Computed values

When Cs2MgI2Cl2 [#139] (uniaxial strain ∥ [100]: -2.25%, transverse dimensions constant) is calculated with SCAN+rVV10, the calculated minimum direct band gap is 4.032 eV.

We ran LDA on InB4As2P3 [#160] and found that its density of states N(E) averaged over approximately EF ± 0.2 eV is 0.175 states/eV per atom.

When BaAuZn2Si [#107] is calculated with SCAN, the calculated energy gap is 0.00 eV.

When Ga2SbTe4 [#87] is calculated with PBEsol, the formation energy per atom is -0.12 eV atom⁻¹.